Simulation summary

Crystal; System; Functional; Remark; Imaginary vibrational frequency of Cl in the fixed host (lowest of three modes) [cm⁻¹]; Vibrational frequency of Cl in the fixed host (middle of three modes) [cm⁻¹]; Vibrational frequency of Cl in the fixed host (highest of three modes) [cm⁻¹]
an extra Cl atom in amorphous Ta4N; in one cell, at the highest saddle of the easiest endless path, with nearby atoms Ta 2.26, Ta 2.26, Ta 2.40, Ta 2.44 Å away; DFT (r2SCAN); a learned potential made the glass; 163; 309; 523